Calculated properties

According to r2SCAN, GdIr3Si2 (P6/mmm) has a mean atomic volume of 16.2 Å3/atom.
At the r2SCAN level, PaPtSi (I41md) shows a net spin moment of 0.11 μ_B/atom.